formula & space group & system & method & density of states N(E) averaged over approximately E$_{F}$ ± 0.2 eV [states/eV per atom] \\
\hline
ordered W$_{0.5}$Mo$_{0.5}$Si$_{2}$(100) & #12 & film 15.7 angstroms in thickness & PBE & 0.316 \\